Calculated properties

formula; space group; theory; result
chalcopyrite AlAgTe₂; -; r²SCAN+rVV10; "C11 65.9 GPa; C12 41.6 GPa; C13 43.4 GPa; C33 61.1 GPa; C44 23.2 GPa; C66 23.5 GPa"
ZnAg₂Ba₂; C2/m, monoclinic; DFT-r2SCAN; C46 0.7 GPa
LaMg3Sb3; R-3; r²SCAN+rVV10; C15 -6.1 GPa
PtSc₃N; Pnma, orthorhombic; DFT-r2SCAN; "C11 192 GPa; C12 118 GPa; C13 76.2 GPa; C22 184 GPa; C23 120 GPa; C33 226 GPa"
AuScSnS3; Cmcm; DFT-r2SCAN; "C11 87.9 GPa; C12 32.3 GPa; C13 33.3 GPa; C22 64.0 GPa; C23 34.0 GPa; C33 185 GPa"
W₂Ag₂O₇; P1̄, triclinic; DFT-r2SCAN; "C24 -2.5 GPa; C25 4.2 GPa; C26 18.0 GPa; C34 18.7 GPa; C35 21.7 GPa; C36 15.6 GPa"
PdGe₂; Pnnm, orthorhombic; DFT-r2SCAN; "C11 214 GPa; C12 104 GPa; C13 73.8 GPa; C22 186 GPa; C23 74.6 GPa; C33 138 GPa"
Ti₆AgS₁₂; C2/m, monoclinic; DFT-r2SCAN; "C44 46.8 GPa; C55 25.3 GPa; C66 15.7 GPa; C15 -7.3 GPa; C25 -7.4 GPa; C35 -35.5 GPa"
GaCa₂GeN; P2₁/m, monoclinic; DFT-r2SCAN; "C44 34.7 GPa; C55 38.9 GPa; C66 47.4 GPa; C15 8.1 GPa; C25 4.9 GPa; C35 12.4 GPa"
Mn₅MgO₉F; P1, triclinic; r²SCAN+U; "C24 8.3 GPa; C25 0.3 GPa; C26 2.5 GPa; C34 46.4 GPa; C35 7.7 GPa; C36 2.5 GPa"
La2AlGe2; C2/c; DFT-r2SCAN; "C11 111 GPa; C12 38.9 GPa; C13 40.4 GPa; C22 148 GPa; C23 40.7 GPa; C33 141 GPa"
CoCu₂YBa₂O₇; Pmmm, orthorhombic; r²SCAN+U; "C11 250 GPa; C12 122 GPa; C13 62.4 GPa; C22 277 GPa; C23 65.6 GPa; C33 140 GPa"